Task: estimate the r2SCAN result for Ir2NbTi (P4/mmm, No. 123).
Answer: theoretical density 14.19 g/cm^3, energy relative to competing phases -9 meV atom⁻¹, atomization energy per atom 7.14 eV/atom and DOS at EF 0.30 per eV per atom

Task: estimate the r2SCAN result for Ga5Mn2 (P4/mbm, No. 127).
Answer: theoretical density 7.32 g/cm^3, energy relative to competing phases 18 meV atom⁻¹, atomization energy per atom 3.10 eV/atom and DOS at EF 0.35 per eV per atom